Simulation summary

Ca2AuP in Fm-3m was studied in vdW-DF3-opt2, where its average electron effective mass equals 0.14 m0. Within SCAN+rVV10, LaHI2 in P63/mmc is found to have an average electron effective mass of 1.40 m0. BaGeF6 in R-3 was studied in HSEsol+SOC, where its average electron effective mass equals 0.57 m0. MgCdZnO3 in P21/m was studied in DFT (LDA), where its average electron effective mass equals 0.20 m0. Within vdW-DF3-opt2, Cd2Si2P3As in C2 is found to have an average electron effective mass of 0.33 m0. Cs2NaIrO6 in Fm-3m was studied in DFT-r2SCAN, where its average electron effective mass equals 1.09 m0. Within r2SCAN+rVV10, Pb2TeBrCl in C2/m is found to have an average electron effective mass of 0.25 m0. Within DFT-PBEsol, CaLu2O4 in Cmcm is found to have an average electron effective mass of 0.71 m0. Within r2SCAN+D3(BJ)-ATM, Al6As5Sb in P-4m2 (remark: doubtful) is found to have an average electron effective mass of 0.31 m0. CsNaCl2 in P4/nmm was studied in DFT (LDA), where its average electron effective mass equals 0.37 m0. PbGe2Br6 in C2/m was studied in DFT (LDA) (remark: doubtful: it relaxed to a cell whose proportions differ from the given one's by over 8%), where its average electron effective mass equals 0.45 m0. Within DFT (LDA), RbAcS2 in P63/mmc is found to have an average electron effective mass of 0.63 m0. Within DFT-r2SCAN, AuGaSe2O8 in C2/m (remark: doubtful: two programs disagree under PBEsol) is found to have an average electron effective mass of 0.57 m0. Within TM, FrAg3S2 in P-3m1 (remark: doubtful: it relaxed to a cell whose proportions differ from the given one's by over 8%) is found to have an average electron effective mass of 0.54 m0. Within DFT-PBEsol, Al2Se5 in I4/m is found to have an average electron effective mass of 0.57 m0. Cs2Ge2O3 in R-3m was studied in GAM, where its average electron effective mass equals 0.27 m0.